compound & space group & method & density of electronic states g(E) within roughly 0.2 eV on either side of the Fermi level [states/eV per atom] \\
\hline
Y3AsTe2 & P-3m1 & HISS+SOC & 0.384 \\
PbZnSnTe3 & Imm2 & MVS & 0.105 \\